Simulation summary

H-capped silicon (100)-(2×1) surface, one H on each atom of the dimers, reaction Si-H* + HfCpCl3 → Si-HfCl3* + CpH (HfCpCl3 = trichloro(cyclopentadienyl)hafnium), 1.18 nm² supercell by HSE06-D3(BJ)//r²SCAN+rVV10 (remark: r2SCAN+rVV10 missed its lab check on barriers; the saddle may be that of another motion) => activation barrier from the adsorbed state 1.97 eV, transition-state energy relative to the separated reactants 1.30 eV
a-In–Ga–Zn–O with cation ratio In:Ga:Zn = 5:1:3, In atom (bonded to 5 O; 3.86 Å from the defect) at an O vacancy holding two H (charge +2; as one H on metal and a hydroxyl; the missing O was bonded to 3 In and 1 Zn; nearest metals In at 2.0 Å, In at 2.5 Å, In at 2.6 Å, Zn at 2.6 Å and In at 3.6 Å) by DFT-r2SCAN (remark: such values missed their lab check, which had only other elements; a learned potential made the glass) => ¹¹⁵In nuclear quadrupole coupling constant (C_Q) 260 MHz, EFG asymmetry parameter η 0.44
reaction H2O* + O* → 2 OH* on Al-terminated γ-TiAl(110) by r²SCAN+rVV10//rev-vdW-DF2 (remark: not checked against measurements; the slab's lower magnetic state isn't used) => reaction energy with each species adsorbed separately 0.08 eV
molecular O2 trapped interstitially in an amorphous In/Ga/Zn oxide, In:Ga:Zn = 1:1:4, at a site beside a void where it rests at charge 0 as a triplet O2 molecule, with O bonded to Zn at 2.41 Å, and O bonded to Zn at 2.22 Å by DFT-HSE06 (remark: a learned potential made the glass; not checked against measurements, and a related check on crystals missed; one site in one model) => E_CBM - E(2-/0) 0.44 eV, E_CBM - E(-/0) 0.95 eV, E_CBM - E(2-/-) -0.07 eV
gaseous AlH(NH3), name: amminehydridoaluminium by ωB97M-V without VV10//ωB97X-D3(BJ) (remark: not checked against measurements) => average static electronic dipole polarizability 10.1 Å3
BaTiO3 perovskite, epitaxial (110) film, in-plane biaxial strain of +2%, monoclinic Cm, pseudocubic a ≤ b by DFT (LDA) (remark: not checked against measurements; the cell is polar, so this may be a frozen ferroelectric's response) => P_ion (formal charges) 24.9 μC cm⁻²
a-In–Ga–Zn–O with cation ratio In:Ga:Zn = 1:1:2, In atom (neighbours O at 2.13, 2.17, 2.18, 2.19, 2.25 and 2.26 Å; nearest metal In at 2.99 Å; 2.72 Å from the defect) at interstitial H (charge +1; as a hydroxyl; nearest metals Zn at 2.5 Å, Zn at 2.6 Å, In at 2.7 Å, In at 2.8 Å and Ga at 2.9 Å) by LAK ΔSCF on r²SCAN geometries (remark: not checked against measurements; a learned potential made the glass; includes a lasting rearrangement of the glass; without the cell's charged background, about 0.2 eV higher per unit of positive charge) => In 3d XPS binding energy shift vs. the mean over In atoms in the defect-free film 0.19 eV
Cl atom transfer from adsorbed AlH(CH3)2Cl to the Al-terminated θ-CuAl2(001) surface, leaving AlH(CH3)2* by RPBE//rev-vdW-DF2 (remark: an adsorbate has partly split) => activation energy from the adsorbed reactant 0.20 eV
clean Co(0001), surface Co atom (bonded to 9 Co, and to F of the adsorbate; 0.1 Å above the adsorbate-free surface's top heavy atom; one of 7 alike) beside reacted SF6 (split into F4S (on Co) and 2 × F (on Co)), at a coverage of 1.19/nm² by RPBE ΔSCF on r²SCAN+rVV10 geometries (remark: its lab check passed, but had no case like this; other products may be lower; about the mean of a spin-split line) => ΔEB(Co 2p3/2) relative to the substrate line -0.20 eV
B(OMe)3 adsorbed on bare Cu(111), molecularly adsorbed at 1.14 per nm² by vdW-DF2 (remark: the same calculation in r2SCAN+rVV10 missed its lab check) => adsorption energy, defined as E(adsorbate/surface) − E(surface) − E(free adsorbate) -0.50 eV
aqueous conversion of [Ni(SO4)(OH)(H2O)4]⁻ (octahedral, triplet, ligand bound by 1 sulfuryl O) to [Ni(SO4)(OH)(H2O)3]⁻ (octahedral, triplet, ligand bound by 2 sulfuryl O), balanced by liquid water; ligand, in any protonation state: sulfate by r²SCAN-D4/SMD//B3LYP-D4 with no outer waters (remark: not checked against measurements) => standard free energy change ΔG° at 25 °C 7.5 kJ mol⁻¹
amorphous InGaZnO4, O atom (bonded to 2 Ga and 1 Zn; to 1 In, 2 Ga and 1 Zn without the defect; 3.03 Å from the defect) at an O vacancy holding two H (charge +2; as one H on metal and a hydroxyl; the missing O was bonded to 2 In and 1 Zn; nearest metals In at 2.0 Å, In at 2.3 Å, Zn at 2.7 Å, Ga at 3.4 Å and Ga at 3.6 Å) by HSE06 on r²SCAN geometries (remark: such values missed their lab check; a learned potential made the glass; the structure isn't a minimum in HSE06) => ¹⁷O quadrupolar coupling constant C_Q 4.92 MHz